DFT results

According to r2SCAN molecular dynamics, the recoil ejection of CuH from the surface of H-modified Cu(111) (4.6 H nm⁻² added to the bare surface) (outward normal recoil on the CuH moiety as a whole, bridging ligands shared with neighbours included, surface coordination 9 Cu-Cu/1 Cu-H/2 H-Cu, Cu 0.91 Å down from the highest atom, 0.66 nm² surface cell, 0 K) (remark: not checked against measurements) has an estimated outward kinetic energy of the ejected CuH after a recoil of 5.276 eV of 0.29 eV, an estimated outward kinetic energy of the ejected CuH after a recoil of 6.09 eV of 1.17 eV, an estimated outward kinetic energy of the ejected CuH after a recoil of 6.425 eV of 1.42 eV and an estimated outward kinetic energy of the ejected CuH after a recoil of 7.317 eV of 1.34 eV.